Relaxed structures from a DFT study of the Ga vacancy at the P core of the Lomer edge dislocation in GaP (F-43m)

They can include metastable forms and reference structures, such as a clean host or a free molecule. Learned potentials proposed many of the starting structures, and made any amorphous part.

The defect in the dipole's cell (Ga279P280, charge -1), relaxed in r2SCAN:
559
Lattice="19.1433 -19.3605 -1.9294 19.1434 19.3605 1.9258 0 0 15.4207" pbc="T T T"
Ga 19.065 -17.304 -0.002
P 17.227 -15.886 -0.002
P 21.114 -15.935 -0.002
Ga 19.626 -11.79 -0.002
Ga 23.473 -11.824 -0.002
Ga 15.873 -11.689 -0.001
Ga 12.105 -11.54 -0.001
P 25.48 -10.482 -0.002
P 17.79 -10.354 -0.001
P 21.57 -10.41 -0.002
P 14.038 -10.287 -0.001
P 10.202 -10.235 -0.001
Ga 8.291 -6.406 0
Ga 12.119 -6.408 -0.001
Ga 15.865 -6.32 -0.001
Ga 19.594 -6.232 -0.001
Ga 23.454 -6.226 -0.001
Ga 27.382 -6.151 -0.003
Ga 31.316 -6.149 -0.003
P 10.206 -5.155 0
P 6.455 -5.016 0
P 13.957 -5.021 0
P 17.657 -4.853 -0.001
P 21.475 -4.841 0
P 25.361 -4.795 0
P 33.336 -4.788 -0.001
P 29.351 -4.685 -0.002
Ga 8.997 -1.183 0
Ga 11.422 -1.185 0.001
Ga 5.308 -0.789 0.001
Ga 15.114 -0.79 0.002
Ga 1.44 -0.714 0.003
Ga 18.986 -0.714 0.006
Ga 22.893 -0.658 0.013
Ga 35.831 -0.672 0.003
Ga 26.893 -0.578 -0.037
Ga 31.865 -0.571 -0.006
P 18.75 -18.657 1.927
Ga 21.356 -14.567 1.922
Ga 17.522 -14.527 1.92
P 19.496 -13.161 1.923
P 23.378 -13.221 1.924
P 15.769 -13.022 1.918
Ga 10.203 -8.952 1.929
Ga 14.046 -8.987 1.924
Ga 17.807 -9.011 1.925
Ga 21.586 -9.017 1.925
Ga 25.479 -9.047 1.925
P 8.269 -7.692 1.929
P 12.138 -7.696 1.927
P 15.929 -7.642 1.925
P 19.679 -7.606 1.925
P 23.523 -7.636 1.925
P 27.415 -7.591 1.925
Ga 10.208 -3.877 1.927
Ga 6.574 -3.708 1.928
Ga 13.843 -3.712 1.927
Ga 17.478 -3.491 1.926
Ga 21.312 -3.458 1.926
Ga 25.265 -3.381 1.925
Ga 33.451 -3.38 1.925
Ga 29.332 -3.239 1.925
P 8.452 -2.423 1.927
P 11.966 -2.426 1.927
P 4.908 -2.128 1.928
P 15.51 -2.132 1.926
P 19.304 -2.078 1.926
P 23.178 -2.046 1.926
P 35.535 -2.046 1.924
P 27.181 -1.939 1.925
P 31.526 -1.939 1.925
Ga 7.84 1.828 1.927
Ga 12.597 1.826 1.927
Ga 3.834 2.009 1.928
Ga 16.624 2.009 1.926
Ga 20.598 2.061 1.926
Ga 24.634 2.099 1.926
Ga 34.328 2.127 1.925
Ga 30.64 2.51 1.925
P 10.214 2.971 1.927
P 5.957 3.319 1.927
P 14.483 3.316 1.927
P 18.502 3.421 1.926
P 22.483 3.473 1.926
P 32.657 3.743 1.925
P 26.349 3.834 1.925
P 28.669 3.91 1.925
Ga 8.262 7.395 1.927
Ga 12.154 7.394 1.927
Ga 16.083 7.536 1.927
Ga 19.926 7.572 1.926
Ga 23.668 7.687 1.926
Ga 27.406 7.882 1.925
P 10.208 8.855 1.927
P 14.077 8.879 1.927
P 17.982 8.954 1.927
P 21.752 9.018 1.926
P 25.475 9.123 1.926
Ga 16.101 13.139 1.927
Ga 19.961 13.133 1.926
Ga 23.682 13.058 1.926
P 18.08 14.523 1.927
P 21.892 14.522 1.926
Ga 19.626 -11.79 3.849
Ga 15.87 -11.693 3.845
Ga 12.087 -11.563 3.822
P 17.788 -10.357 3.849
P 14.026 -10.302 3.836
Ga 18.985 -0.715 3.847
Ga 22.893 -0.659 3.838
Ga 35.831 -0.673 3.846
P 28.166 1.341 3.802
Ga 18.211 4.789 3.846
Ga 22.047 4.826 3.837
Ga 25.739 5.103 3.837
Ga 32.966 5.06 3.834
Ga 29.214 5.27 3.777
P 20.068 6.197 3.847
P 23.775 6.35 3.841
P 31.17 6.49 3.815
Ga 19.137 -17.309 3.853
P 17.329 -15.882 3.853
P 21.157 -15.931 3.853
Ga 23.474 -11.824 3.851
P 25.48 -10.482 3.851
P 21.57 -10.41 3.85
P 10.208 -10.229 3.864
Ga 8.292 -6.406 3.857
Ga 12.12 -6.408 3.855
Ga 15.866 -6.321 3.852
Ga 19.594 -6.233 3.852
Ga 23.455 -6.227 3.851
Ga 27.382 -6.151 3.853
Ga 31.316 -6.149 3.852
P 10.206 -5.155 3.855
P 6.455 -5.016 3.856
P 13.957 -5.021 3.854
P 17.657 -4.854 3.852
P 21.475 -4.841 3.851
P 25.362 -4.795 3.85
P 33.336 -4.788 3.851
P 29.351 -4.685 3.852
Ga 8.998 -1.183 3.854
Ga 11.423 -1.184 3.853
Ga 5.308 -0.788 3.854
Ga 15.115 -0.79 3.851
Ga 1.44 -0.714 3.852
Ga 26.893 -0.578 3.887
Ga 31.865 -0.571 3.856
P 7.415 0.512 3.855
P 13.007 0.509 3.855
P 3.495 0.661 3.856
P 16.93 0.658 3.855
P 20.826 0.7 3.857
P 24.754 0.756 3.875
P 33.994 0.766 3.855
P 30.362 1.249 3.889
Ga 10.21 4.436 3.852
Ga 6.131 4.702 3.853
Ga 14.291 4.699 3.851
P 8.239 5.949 3.854
P 12.181 5.947 3.853
P 16.186 6.137 3.851
P 27.416 6.655 3.889
Ga 10.206 10.303 3.854
Ga 14.077 10.314 3.853
Ga 17.966 10.348 3.853
Ga 21.74 10.359 3.853
Ga 25.486 10.405 3.858
P 16.029 11.73 3.854
P 23.606 11.745 3.855
P 12.141 11.77 3.854
P 19.869 11.762 3.853
Ga 18.254 15.902 3.854
Ga 22.08 15.88 3.854
P 20.256 17.292 3.854
P 18.766 -18.656 5.781
Ga 21.375 -14.564 5.78
Ga 17.556 -14.521 5.779
P 19.519 -13.154 5.78
P 23.389 -13.218 5.78
P 15.811 -13.007 5.78
Ga 14.042 -8.997 5.768
Ga 17.807 -9.013 5.777
Ga 21.586 -9.018 5.778
Ga 25.477 -9.049 5.779
Ga 10.211 -8.949 5.792
P 8.271 -7.695 5.785
P 12.143 -7.694 5.785
P 15.925 -7.648 5.774
P 19.678 -7.608 5.778
P 23.522 -7.637 5.778
P 27.414 -7.594 5.779
Ga 10.209 -3.875 5.782
Ga 6.573 -3.707 5.781
Ga 13.845 -3.71 5.779
Ga 17.476 -3.492 5.779
Ga 21.308 -3.456 5.775
Ga 25.241 -3.402 5.784
Ga 33.458 -3.386 5.779
Ga 29.345 -3.258 5.789
P 8.451 -2.423 5.781
P 11.967 -2.425 5.781
P 4.908 -2.126 5.782
P 15.51 -2.129 5.779
P 19.301 -2.074 5.777
P 23.173 -2.039 5.771
P 27.171 -1.981 5.794
P 35.536 -2.042 5.776
P 31.528 -1.948 5.781
Ga 7.849 1.828 5.782
Ga 12.57 1.826 5.781
Ga 3.863 2.008 5.782
Ga 16.554 2.005 5.781
Ga 20.421 2.048 5.782
Ga 24.215 2.115 5.776
Ga 34.486 2.104 5.778
Ga 27.693 2.485 5.765
Ga 30.957 2.561 5.761
P 10.209 2.972 5.781
P 5.973 3.32 5.782
P 14.443 3.318 5.781
P 18.401 3.428 5.78
P 22.222 3.48 5.779
P 25.789 3.77 5.772
P 32.905 3.756 5.776
P 29.299 4.099 5.766
Ga 8.262 7.395 5.78
Ga 12.153 7.394 5.78
Ga 16.083 7.535 5.778
Ga 19.928 7.57 5.774
Ga 23.675 7.677 5.774
Ga 27.413 7.896 5.82
P 10.207 8.855 5.78
P 14.076 8.879 5.779
P 17.982 8.953 5.778
P 21.757 9.012 5.776
P 25.474 9.122 5.792
Ga 16.1 13.138 5.781
Ga 19.96 13.133 5.781
Ga 23.681 13.059 5.782
P 18.08 14.523 5.781
P 21.891 14.523 5.781
Ga 19.147 -17.31 7.709
P 17.342 -15.879 7.709
P 21.164 -15.93 7.708
Ga 19.636 -11.787 7.708
Ga 23.478 -11.822 7.708
Ga 15.887 -11.684 7.71
Ga 12.126 -11.523 7.71
P 25.482 -10.481 7.708
P 21.577 -10.407 7.707
P 14.057 -10.274 7.71
P 17.802 -10.349 7.709
P 10.202 -10.249 7.71
Ga 8.293 -6.403 7.709
Ga 12.126 -6.403 7.709
Ga 15.86 -6.331 7.708
Ga 19.591 -6.234 7.706
Ga 23.446 -6.235 7.709
Ga 27.377 -6.159 7.709
Ga 31.32 -6.157 7.71
P 10.209 -5.154 7.709
P 6.455 -5.015 7.709
P 13.961 -5.017 7.708
P 17.652 -4.859 7.706
P 21.472 -4.841 7.704
P 25.352 -4.806 7.71
P 33.339 -4.792 7.707
P 29.351 -4.697 7.711
Ga 8.997 -1.185 7.709
Ga 11.42 -1.187 7.71
Ga 5.313 -0.79 7.71
Ga 15.102 -0.794 7.708
Ga 1.45 -0.718 7.71
Ga 18.963 -0.725 7.708
Ga 22.856 -0.682 7.705
Ga 35.847 -0.681 7.706
Ga 26.806 -0.61 7.709
Ga 31.89 -0.589 7.707
P 7.418 0.512 7.71
P 12.998 0.51 7.709
P 3.504 0.661 7.71
P 16.91 0.658 7.709
P 20.789 0.699 7.709
P 24.678 0.772 7.707
P 34.022 0.771 7.708
P 28.22 1.273 7.729
P 30.456 1.285 7.707
Ga 10.207 4.436 7.709
Ga 6.138 4.702 7.709
Ga 14.275 4.701 7.708
Ga 18.179 4.795 7.708
Ga 21.992 4.841 7.706
Ga 25.664 5.081 7.699
Ga 33.016 5.077 7.702
Ga 29.331 5.34 7.693
P 12.172 5.95 7.709
P 8.241 5.95 7.709
P 16.165 6.143 7.708
P 20.03 6.21 7.708
P 23.73 6.362 7.708
P 27.414 6.573 7.714
P 31.258 6.556 7.703
Ga 10.206 10.301 7.709
Ga 14.077 10.312 7.708
Ga 17.965 10.346 7.706
Ga 21.74 10.356 7.705
Ga 25.482 10.408 7.717
P 16.029 11.729 7.707
P 23.603 11.747 7.712
P 12.141 11.768 7.708
P 19.87 11.76 7.706
Ga 18.255 15.903 7.707
Ga 22.079 15.882 7.707
P 20.255 17.295 7.707
P 18.766 -18.656 9.636
Ga 21.375 -14.564 9.637
Ga 17.556 -14.521 9.638
P 19.519 -13.154 9.637
P 23.389 -13.218 9.636
P 15.811 -13.007 9.639
Ga 25.476 -9.051 9.637
Ga 17.807 -9.011 9.64
Ga 21.583 -9.02 9.638
Ga 10.211 -8.948 9.628
P 8.271 -7.694 9.635
P 12.144 -7.693 9.634
P 15.926 -7.646 9.644
P 19.679 -7.604 9.638
P 23.519 -7.641 9.637
P 27.413 -7.598 9.636
Ga 10.208 -3.876 9.637
Ga 6.573 -3.708 9.637
Ga 13.842 -3.713 9.638
Ga 17.469 -3.497 9.635
Ga 21.296 -3.467 9.636
Ga 25.228 -3.405 9.636
Ga 33.462 -3.391 9.635
Ga 29.344 -3.259 9.635
P 8.451 -2.424 9.637
P 11.966 -2.426 9.637
P 4.909 -2.127 9.638
P 15.505 -2.131 9.637
P 19.292 -2.08 9.636
P 23.156 -2.05 9.636
P 27.154 -1.967 9.635
P 35.541 -2.046 9.635
P 31.533 -1.949 9.635
Ga 7.851 1.827 9.638
Ga 12.564 1.825 9.637
Ga 3.869 2.007 9.638
Ga 16.544 2.004 9.636
Ga 20.407 2.047 9.636
Ga 24.193 2.104 9.636
Ga 34.502 2.106 9.635
Ga 27.692 2.551 9.636
Ga 30.982 2.56 9.636
P 10.207 2.972 9.637
P 5.976 3.32 9.637
P 14.437 3.319 9.637
P 18.389 3.429 9.637
P 22.207 3.481 9.637
P 25.761 3.769 9.636
P 32.923 3.761 9.635
P 29.333 4.109 9.635
Ga 8.263 7.395 9.637
Ga 12.15 7.394 9.637
Ga 16.075 7.538 9.637
Ga 19.913 7.578 9.637
Ga 23.655 7.686 9.636
Ga 27.409 7.853 9.636
P 10.206 8.855 9.637
P 14.072 8.881 9.636
P 17.972 8.958 9.637
P 21.743 9.021 9.636
P 25.479 9.105 9.636
Ga 16.103 13.135 9.637
Ga 19.961 13.131 9.636
Ga 23.678 13.064 9.635
P 18.081 14.522 9.635
P 21.888 14.526 9.635
Ga 14.043 -8.996 9.65
P 28.22 1.273 11.542
Ga 19.137 -17.309 11.564
P 17.329 -15.882 11.564
P 21.157 -15.931 11.564
Ga 19.625 -11.79 11.568
Ga 23.473 -11.824 11.566
Ga 15.87 -11.692 11.573
Ga 12.087 -11.563 11.597
P 25.479 -10.483 11.565
P 17.788 -10.355 11.569
P 21.569 -10.41 11.566
P 14.026 -10.301 11.582
P 10.208 -10.229 11.555
Ga 8.292 -6.406 11.563
Ga 12.119 -6.407 11.565
Ga 15.865 -6.32 11.567
Ga 19.592 -6.231 11.567
Ga 23.447 -6.234 11.563
Ga 27.378 -6.158 11.562
Ga 31.32 -6.156 11.562
P 10.206 -5.154 11.565
P 6.455 -5.015 11.565
P 13.957 -5.02 11.566
P 17.656 -4.851 11.567
P 21.473 -4.839 11.568
P 25.353 -4.805 11.562
P 33.338 -4.791 11.564
P 29.351 -4.696 11.56
Ga 8.997 -1.186 11.565
Ga 11.42 -1.188 11.566
Ga 5.313 -0.79 11.566
Ga 15.102 -0.793 11.565
Ga 1.45 -0.718 11.567
Ga 18.962 -0.726 11.565
Ga 22.856 -0.682 11.567
Ga 35.847 -0.681 11.563
Ga 26.806 -0.61 11.563
Ga 31.89 -0.59 11.563
P 7.418 0.512 11.565
P 12.997 0.51 11.565
P 3.504 0.661 11.566
P 16.91 0.658 11.564
P 20.788 0.699 11.563
P 24.678 0.772 11.565
P 34.022 0.77 11.561
P 30.456 1.285 11.564
Ga 10.207 4.436 11.566
Ga 6.138 4.702 11.566
Ga 14.275 4.701 11.566
Ga 18.179 4.795 11.566
Ga 21.992 4.841 11.567
Ga 25.664 5.081 11.573
Ga 33.016 5.077 11.569
Ga 29.331 5.339 11.578
P 12.173 5.95 11.566
P 8.241 5.95 11.566
P 16.165 6.143 11.565
P 20.03 6.21 11.565
P 23.73 6.362 11.564
P 27.414 6.573 11.558
P 31.258 6.556 11.567
Ga 10.206 10.298 11.566
Ga 14.079 10.31 11.566
Ga 17.966 10.346 11.567
Ga 21.74 10.357 11.567
Ga 25.482 10.409 11.554
P 16.029 11.728 11.566
P 23.603 11.748 11.56
P 12.143 11.764 11.566
P 19.869 11.761 11.566
Ga 18.259 15.899 11.564
Ga 22.081 15.88 11.564
P 20.258 17.293 11.564
P 18.75 -18.657 13.49
Ga 21.356 -14.567 13.494
Ga 17.521 -14.526 13.497
P 19.495 -13.161 13.495
P 23.378 -13.221 13.493
P 15.769 -13.021 13.5
Ga 10.203 -8.952 13.491
Ga 14.046 -8.986 13.495
Ga 17.807 -9.01 13.494
Ga 21.585 -9.017 13.493
Ga 25.477 -9.049 13.492
P 8.268 -7.692 13.491
P 12.138 -7.696 13.492
P 15.928 -7.641 13.494
P 19.679 -7.606 13.493
P 23.522 -7.637 13.493
P 27.414 -7.594 13.492
Ga 10.207 -3.876 13.493
Ga 6.574 -3.708 13.493
Ga 13.843 -3.711 13.494
Ga 17.477 -3.488 13.495
Ga 21.308 -3.455 13.498
Ga 25.241 -3.401 13.488
Ga 33.457 -3.385 13.492
Ga 29.345 -3.258 13.483
P 8.451 -2.423 13.493
P 11.966 -2.425 13.494
P 4.909 -2.127 13.494
P 15.508 -2.13 13.494
P 19.302 -2.072 13.497
P 23.173 -2.038 13.501
P 27.171 -1.98 13.477
P 35.536 -2.042 13.494
P 31.528 -1.947 13.49
Ga 7.849 1.827 13.493
Ga 12.57 1.826 13.493
Ga 3.864 2.007 13.494
Ga 16.554 2.005 13.492
Ga 20.421 2.048 13.49
Ga 24.215 2.115 13.497
Ga 34.486 2.104 13.492
Ga 27.693 2.486 13.506
Ga 30.958 2.561 13.51
P 10.208 2.972 13.494
P 5.973 3.32 13.493
P 14.443 3.318 13.493
P 18.401 3.428 13.493
P 22.222 3.48 13.494
P 25.789 3.77 13.499
P 32.905 3.756 13.495
P 29.299 4.098 13.505
Ga 8.262 7.394 13.495
Ga 12.153 7.393 13.495
Ga 16.084 7.535 13.496
Ga 19.928 7.57 13.499
Ga 23.675 7.677 13.497
Ga 27.413 7.897 13.451
P 10.207 8.854 13.494
P 14.077 8.878 13.495
P 17.983 8.953 13.496
P 21.757 9.013 13.496
P 25.474 9.123 13.48
Ga 16.103 13.137 13.493
Ga 19.96 13.134 13.493
Ga 23.681 13.059 13.49
P 18.081 14.524 13.494
P 21.891 14.524 13.492
P 7.415 0.511 15.42
P 13.007 0.509 15.419
P 3.496 0.66 15.421
P 16.93 0.658 15.418
P 20.826 0.701 15.416
P 24.754 0.756 15.397
P 33.994 0.767 15.414
P 30.362 1.249 15.382
Ga 10.21 4.436 15.423
Ga 6.131 4.702 15.422
Ga 14.291 4.699 15.423
Ga 18.212 4.789 15.428
Ga 22.047 4.826 15.436
Ga 25.739 5.104 15.434
Ga 32.966 5.06 15.437
P 8.239 5.948 15.422
P 12.181 5.947 15.422
P 16.186 6.136 15.423
P 20.068 6.197 15.427
P 23.774 6.35 15.431
P 27.416 6.656 15.382
Ga 10.207 10.301 15.421
Ga 14.077 10.313 15.421
Ga 17.966 10.347 15.421
Ga 21.74 10.359 15.419
Ga 25.486 10.405 15.414
P 16.029 11.729 15.421
P 23.606 11.745 15.417
P 12.142 11.769 15.421
P 19.87 11.762 15.42
Ga 18.255 15.904 15.422
Ga 22.08 15.881 15.421
P 20.256 17.294 15.421
P 28.166 1.341 15.469
Ga 29.214 5.271 15.494
P 31.171 6.491 15.455
